DFT results

Sr2CaPd3Sb4 (P-4m2), neutral Sr vacancy, 30-atom cell, from the pure elements by PET-OMat-S (machine-learned potential) -> formation energy 2.95 eV
YSc8 (I4/mmm) by WC -> density of states within about 0.2 eV of the Fermi level 1.969 states/eV per atom
Fe₂Co₃Pt₅(110) (P4/mmm, No. 123), 5.7 Å film by DFT-HSE06 (remark: doubtful: the cells may be in different spin or electronic states, so their differences needn't come from the stated change) -> net magnetic moment 1.57 μB per atom
Co₃Cu, (112̄0) surface slab, about 7 Å thick ({110} on the underlying cubic axes) by DFT-r2SCAN -> density of states within about 0.2 eV of the Fermi level 0.778 states/eV per atom, spin polarisation near the Fermi level -57.07 %, largest spin moment on one atom 2.074 μB
Ag₃Al(112̄0) (P6̄m2, No. 187), 7.2 Å film by DFT-HSE06 -> density of states within about 0.2 eV of the Fermi level 0.230 states/eV per atom
Cd₃SeTe₂ (P4̄m2, No. 115), Sb-on-Te substitution (site 2 of 3), 1 in 8 by DFT-r2SCAN -> lattice constant a 4.492 Å, lattice constant c 19.59 Å, mean distance from the doped site to its 4 nearest neighbours 2.787 Å, change in volume per atom -0.235 %
Fe₆BSi₂ (P6̄2m, No. 189) by DFT-HSE06 (remark: doubtful: it includes the strain energy of another functional's geometry) -> formation energy -0.13 eV per atom
MgAg₂Cu(100) (I4̄m2, No. 119), 3.9 Å film by DFT-HSE06 (remark: doubtful) -> work function 3.92 eV
TaCu₂Al(110) (P4mm, No. 99), 8.0 Å film by WC -> density of states within about 0.2 eV of the Fermi level 0.603 states/eV per atom
CaLa₃Pt₈ (R3m, No. 160), neutral Pt vacancy (site 2 of 4), 48-atom cell, from the pure elements by TM (remark: doubtful: it includes the strain energy of another functional's geometry) -> formation energy 2.82 eV
TiTaMoIr(110) (F4̄3m, No. 216), 8.9 Å film by DFT-PBEsol -> density of states within about 0.2 eV of the Fermi level 0.716 states/eV per atom
Sc5Ru4Au (P4/mmm), (101) surface, 9.4 Å film by DFT-PBEsol -> theoretical band gap 0.00 eV